We ran hybrid DFT (HSE06) on tetragonal Zn$_{4}$SSe$_{3}$ (I-42m) (+1% uniaxial strain along [001]) and found that its calculated bandgap is 2.59 eV.
We ran DFT (r2SCAN) on monoclinic Sn$_{3}$Pb$_{3}$C$_{4}$Ge$_{2}$ (Cm) and found that its Pb–neighbour distance averaged over the 2 closest atoms is 2.348 Å and its Sn–neighbour distance averaged over the 2 closest atoms is 2.216 Å.
We ran hybrid DFT (HSE06) on monoclinic RhTeS$_{2}$ (C2/m) and found that its bulk modulus is 100 GPa.
When monoclinic Cd$_{2}$HfO$_{4}$ (C2/m) is calculated with HISS+SOC, the calculated minimum vertical band gap is 4.189 eV.